DFT results

C grain boundary diffusion along the Σ9 (221)[11̄0] symmetric tilt boundary in fcc Rh by DFT-PBEsol (remark: the same calculation in r2SCAN missed its lab check) → energy of the substitutional C above the most stable state of C there 1.37 eV, energy of the interstitial C above the most stable state of C there 0.00 eV
carbon migration along a Σ5 [001](310) symmetric tilt grain boundary of bcc-Nb by RPBE (remark: the same calculation in r2SCAN missed its lab check) → energy of the substitutional C above the most stable state of C there 1.73 eV, energy of the interstitial C above the most stable state of C there 0.00 eV